At the ωB97M-V/C-PCM//B3LYP-D4 level, the aqueous cleavage of the Ge-Ge bond of Ge(GeH3)(OH)2-GeH3 (a cluster model of germanium) by F⁻ (6 further explicit waters, etchant at 1 mol/L, an alternative to the lowest path found, direct path with no adduct) (remark: this method missed its lab check; ωB97M-V's barriers for Ge and SiGe are far above those from measured etch rates) shows a Gibbs energy barrier at 25 °C (largest rise from the reactants or any minimum reached first) of 98.1 kJ/mol.

According to r²SCAN, the 12 In atoms in amorphous ternary oxide containing indium and gallium in a mole ratio of 1 to 5 (defect-free, quenched sample 8) (remark: not checked against measurements; a learned potential made the glass) has a standard deviation over atoms of the initial-state In 1s shift of 0.31 eV, a lowest initial-state In 1s binding-energy shift (relative to their mean) of -0.57 eV and a highest initial-state In 1s binding-energy shift (relative to their mean) of 0.35 eV.

According to HSE06, a V_O–H complex near the o-HfO2(100)/a-SiO2 interface (0.3 Å into the orthorhombic HfO2 from interface 1) (remark: one site in one model; the passivant doesn't stay bonded at the defect; its depth differs with its charge; this method missed its lab check) has an isotropic Hf-177 hyperfine coupling of the atom with the most spin (charge state +2) of 213.1 MHz.

According to r2SCAN ΔSCF on r2SCAN+rVV10 geometries, a C atom (bonded to 3 H and Ga; C-Ga 1.94 Å) of intact adsorbed GaMe3 on HfO2 (amorphous, 6.7 surface F per nm²) (coverage 0.84 per nm²) (remark: not checked against measurements; one small patch, and a learned potential made the glass; the surface is metastable, as it has a lower form) has a core-level C 1s binding-energy shift (relative to C bonded to 3 H and Ga in gaseous GaMe3) of -0.81 eV, an initial-state part of the C 1s shift (relative to C bonded to 3 H and Ga in gaseous GaMe3) of 0.34 eV and a final-state (screening) part of the C 1s shift (relative to C bonded to 3 H and Ga in gaseous GaMe3) of -1.15 eV.

According to transition-state theory on r2SCAN+rVV10, single H atom on free-standing 1H-WSe2 (monolayer), two Se vacancies, one per face, at the shortest possible distance (remark: not checked against measurements; only between two bound sites, not for getting free; rough, by a factor of ten or more; no tunnelling) has a log10 of the rate of crossing the barrier through the sheet in s⁻¹ (from where it lands, 25 °C) of 3.7, a log10 of the prefactor for crossing the barrier through the sheet in s⁻¹ (from where it lands, 25 °C) of 12.2, a log10 of the rate of crossing the barrier through the sheet in s⁻¹ (from where it lands, 400 °C) of 9.0 and a log10 of the prefactor for crossing the barrier through the sheet in s⁻¹ (from where it lands, 400 °C) of 12.7.

According to r2SCAN + T-matrix and Boltzmann transport, S on N's site in beta-Si3N4 (P63/m) (2c (on the threefold axis) N site, charge -1, no free-carrier scattering, 1e20 defects/cm³, averaged over directions) (remark: this method missed its lab check on dopants that give free carriers; the defect's scattering is probably a little low; this method makes the pure crystal's conductivity far too high; a defect's relative effect may be much too large) has a reduction of the lattice thermal conductivity at 300 K of 50 %.

According to r²SCAN, polar orthorhombic (Pca21) ZrO2 with Eu on 12.5% of the cation sites and compensating vacancies on 3.12% of the O sites (stress-free, one quasi-random Zr28Eu4O62 cell, single domain, axis 1 the long one and 3 along the polarization as counted from fluorite) (remark: not checked against measurements; a more distorted form of the stress-free polar phase is lower; functionals disagree widely) has a piezoelectric constant e33 of -0.90 C/m².

According to a collision-limit estimate on PBE0-D3(BJ), the gas-phase reaction Fe(CO)4(PF3) → Fe(CO)3(PF3) + CO (remark: not checked against measurements) has a log10 of an upper bound on the high-pressure rate constant in s⁻¹ (200 °C) of 1.7.